DFT results

HfC (Fm-3m), H bound to the Hf vacancy, H next to 5 Hf, host C displaced off the lattice sites / DFT-r2SCAN / shortest H-Hf interatomic distance 2.16 Å / distance from H to the nearest ideal C lattice site (vacant) 0.26 Å / off-centre distance of H from the nearest Hf vacancy site 2.6 Å